Simulation summary

Crystal	Space group	Functional	Result
ScSn	I4<sub>1</sub>/amd, No. 141	r2SCAN	3d-projected electron count per Sc site in the occupied bands 1.9; occupied Sc 3d band center relative to the Fermi level -1.60 eV; 5s-projected electron count per Sn site in the occupied bands 1.5; occupied Sn 5s band center relative to the Fermi level -7.43 eV; 5p-projected electron count per Sn site in the occupied bands 3.0; occupied Sn 5p band center relative to the Fermi level -2.56 eV
CaCd2	Imma	r2SCAN	4d-projected electron count per Cd site in the occupied bands 10; occupied Cd 4d band center relative to the Fermi level -9.05 eV
Hf<sub>4</sub>PdAu	P4/mmm, No. 123	r2SCAN	5d-projected electron count per Hf site in the occupied bands 3.0; occupied Hf 5d band center relative to the Fermi level -1.90 eV; 4d-projected electron count per Pd site in the occupied bands 9.2; occupied Pd 4d band center relative to the Fermi level -3.96 eV; 5d-projected electron count per Au site in the occupied bands 9.5; occupied Au 5d band center relative to the Fermi level -5.40 eV
BaMn(PO4)2	P-3	r2SCAN+U	5p-projected electron count per Ba site in the occupied bands 6.0; occupied Ba 5p band centre relative to the VBM -9.97 eV; 3d-projected electron count per Mn site in the occupied bands 4.7; occupied Mn 3d band centre relative to the VBM -4.11 eV; 3p-projected electron count per P site in the occupied bands 1.0; occupied P 3p band centre relative to the VBM -4.85 eV
Zr2CoSn2	C2/m	r2SCAN	5p-projected electron count per Sn site in the occupied bands 3.0; occupied Sn 5p band center relative to the Fermi level -3.13 eV
Rb2CrI2Cl2	Cmce	r2SCAN+U+rVV10	4p-projected electron count per Rb site in the occupied bands 6.0; occupied Rb 4p band centre relative to the VBM -10.54 eV; 3d-projected electron count per Cr site in the occupied bands 4.7; occupied Cr 3d band centre relative to the VBM -1.78 eV; 5p-projected electron count per I site in the occupied bands 5.6; occupied I 5p band centre relative to the VBM -1.92 eV
SrNi<sub>2</sub>GeAs	I4mm, No. 107	r2SCAN	4s-projected electron count per As site in the occupied bands 1.7; occupied As 4s band center relative to the Fermi level -11.71 eV; 4p-projected electron count per As site in the occupied bands 4.0; occupied As 4p band center relative to the Fermi level -3.90 eV
RaPuO4(OH)·H2O	P-1	r2SCAN+U	6d-projected electron count per Pu site in the occupied bands 1.7; occupied Pu 6d band centre relative to the VBM -3.02 eV; 5f-projected electron count per Pu site in the occupied bands 4.8; occupied Pu 5f band centre relative to the VBM -1.53 eV; 2p-projected electron count per O site in the occupied bands 4.7; occupied O 2p band centre relative to the VBM -2.27 eV
CaMg<sub>3</sub>Pd<sub>2</sub>	P6/mmm, No. 191	r2SCAN	4d-projected electron count per Pd site in the occupied bands 9.7; occupied Pd 4d band center relative to the Fermi level -3.10 eV
AlGePo	R-3m	r2SCAN+rVV10	6p-projected electron count per Po site in the occupied bands 4.2; occupied Po 6p band centre relative to the VBM -3.22 eV
Sc<sub>3</sub>HfZr<sub>2</sub>	Pmmn, No. 59	r2SCAN	3d-projected electron count per Sc site in the occupied bands 1.8; occupied Sc 3d band center relative to the Fermi level -1.06 eV; 5d-projected electron count per Hf site in the occupied bands 3.1; occupied Hf 5d band center relative to the Fermi level -1.29 eV; 4d-projected electron count per Zr site in the occupied bands 3.2; occupied Zr 4d band center relative to the Fermi level -1.29 eV
SrCaInSn	F-43m	r2SCAN	5p-projected electron count per Sn site in the occupied bands 3.5; occupied Sn 5p band center relative to the Fermi level -1.82 eV